Calculated properties

Compound & System & Theory & Remark & Result \\
\hline
heavily doped GaSb (F-43m) with 1.56% substitution of Ga by Cd ([Cd] = 2.7×10²⁰ cm⁻³) & periodically repeated neutral impurity, at the pure host's r2SCAN+rVV10 lattice constants, SOC not included & LAK on r2SCAN geometries & the same calculation in HSE06 missed its lab check & calculated shift in band-gap energy when the undoped host is given as many holes, balanced by a uniform negative background charge -0.003 eV; blue shift of the absorption edge of the undoped host at the same hole concentration in jellium 0.317 eV; optical effective mass of the undoped host with the same number of holes in a jellium background 0.311 m_0; bare plasma energy of the undoped host with the same number of holes in jellium 1.10 eV \\
a-Zr2Al2O7 & reaction Zr-O + HCl → Zr-Cl + H-O of one molecule with one Zr-O bond, at a representative 2.18 Å Zr–O bond, with the attacked Zr coordinated by 7 O, and the leaving O by 1 Al and 3 Zr at 99°, 99° and 131° to that bond & rev-vdW-DF2 on r2SCAN+rVV10 geometries & the same calculation in r2SCAN+rVV10 missed its lab check on reaction energies; a learned potential made the glass; other bonds change too; the search is unsure in glasses with a metal; the molecule falls apart with no barrier; the attacked bond doesn't fully break; includes a lasting rearrangement of the glass & net reaction energy E_rxn (reference: molecule in vacuum and empty glass matrix, negative values favorable) 2.26 eV \\
H-passivated Ge(111) surface with one H bonded to each top-layer Ge & band of the Ge-H stretch of GeH bonded to three Ge (4 modes per cell) at the reacting site after the step Ge-H* + Hf(NMe2)4 → Ge-Hf(NMe2)3* + HNMe2, 1.2 nm² supercell & DFT (PBEsol) & not checked against measurements; the product may have lower forms & IR band intensity per simulation cell (electric field along the surface normal) 75 km/mol \\
a-In-Zn-O (cation ratio In:Zn = 2:1) & In atom (bonded to 5 O; to 6 O without the defect; 3.44 Å from the defect) at interstitial H (charge +1; as a hydroxyl; nearest metals Zn at 2.4 Å, In at 2.6 Å, Zn at 2.8 Å, In at 2.9 Å and In at 2.9 Å) & r2SCAN meta-GGA & not checked against measurements; a learned potential made the glass; without the cell's charged background, about 0.2 eV higher per unit of positive charge; with the core hole its sign may differ & initial-state In 1s binding energy relative to the average for indium in the defect-free film 0.36 eV; In 1s binding energy shift without final-state effects, relative to the same atom in the absence of the defect 0.06 eV \\